DFT results

| Compound | System | Functional | Remark | E_mix (reference: In8Se5S3 and Ga8Se5S3 sheets of the same type) [meV atom⁻¹] |
|---|---|---|---|---|
| ordered In0.5Ga0.5Se0.625S0.375 | sheet | HSE03 | doubtful: it includes the strain energy of another functional's geometry | 18.66 |